the Cs2IrCl4Br2 (100) surface [I4/mmm, no. 139] (thickness t = 14.8 Å) was studied in PBEsol, where its density of states within about 0.2 eV of the Fermi level equals 0.816 states/eV per atom, its spin polarisation near the Fermi level equals -75.00 % and its largest spin moment on one atom equals 0.571 μB.

the Ti2PdCu2 (110) surface [P4/nmm, no. 129] (thickness t = 6.7 Å) was studied in HSEsol, where its density of states within about 0.2 eV of the Fermi level equals 0.485 states/eV per atom.

Within PBEsol, the (010) surface of Ag2Te2S [C2/m] (6.4 Å film) (remark: doubtful) is found to have a density of states within about 0.2 eV of the Fermi level of 0.407 states/eV per atom.

Within r²SCAN, a (110) film of YAu2In (about 7 Å thick, with Hg for the outermost Au) (remark: doubtful) is found to have a density of states within about 0.2 eV of the Fermi level of 0.689 states/eV per atom.

Within GAM, the TiSn2 (010) surface [Fddd, no. 70] (thickness t = 9.7 Å) is found to have a density of states within about 0.2 eV of the Fermi level of 0.909 states/eV per atom.

The (100) surface of MgHfBi [P4/nmm] (8.7 Å film) was studied in optB88-vdW, where its density of states within about 0.2 eV of the Fermi level equals 0.380 states/eV per atom.

the CaLaPd4Ga2 (11-20) surface [P-6m2, no. 187] (thickness t = 4.4 Å) was studied in r²SCAN, where its density of states within about 0.2 eV of the Fermi level equals 0.548 states/eV per atom.

NbAu2Zn3 [P4/mmm, no. 123] was studied in SOGGA, where its density of states within about 0.2 eV of the Fermi level equals 0.412 states/eV per atom.

Within LDA, the (100) surface of LaCuCoP2 [I-4m2] (7.9 Å film) is found to have a density of states within about 0.2 eV of the Fermi level of 0.685 states/eV per atom.

Within rev-vdW-DF2+SOC, Pd3NiCu2 [P4/mmm] is found to have a density of states within about 0.2 eV of the Fermi level of 0.844 states/eV per atom, a largest spin moment on one atom of 0.829 μB and a largest orbital moment on one atom, in size of 0.091 μB.

Within MS0, the NbRhNi (100) surface [Amm2, no. 38] (thickness t = 17.3 Å) is found to have a density of states within about 0.2 eV of the Fermi level of 0.630 states/eV per atom.

Within HSE06, a (100) film of Ti2RuSi2 (about 9 Å thick (on the ordered crystal's own axes), with V for the outermost Ti) is found to have a density of states within about 0.2 eV of the Fermi level of 0.507 states/eV per atom.

Within PBEsol, the IrRhAl2 (110) surface [Fm-3m, no. 225] (thickness t = 4.2 Å) is found to have a density of states within about 0.2 eV of the Fermi level of 0.669 states/eV per atom.

Within HSE06, the YbPt2B (11-20) surface [P6222, no. 180] (thickness t = 3.6 Å) (remark: doubtful) is found to have a density of states within about 0.2 eV of the Fermi level of 0.254 states/eV per atom.

Within HSE06, the VNiSi (100) surface [Pnma, no. 62] (thickness t = 5.9 Å) is found to have a density of states within about 0.2 eV of the Fermi level of 0.401 states/eV per atom.

Within LDA, the (110) surface of La3Pt3P2 [Cmcm] (7.8 Å film) is found to have a density of states within about 0.2 eV of the Fermi level of 0.667 states/eV per atom.